monoclinic zirconium(IV) oxide (P21/c, #14), Au_Zr center, M_tot = 1 μ_B at q = 0, M_tot = 0 μ_B at q = -1
functional: DFT (r2SCAN)
remark: one charge is never the lowest (negative U); such values missed their lab check
effective phonon energy ħΩ in charge state 0, along the 0/-1 configuration coordinate: 32 meV
ΔE_rel at q = -1, initial geometry q = 0: 1.30 eV
Huang–Rhys factor in charge state -1, starting from the geometry of charge state 0: 31
effective phonon energy ħΩ in charge state -1, along the 0/-1 configuration coordinate: 36 meV
photoluminescence linewidth at 0 K for recombination of a conduction-band electron with the defect in charge state 0: 0.60 eV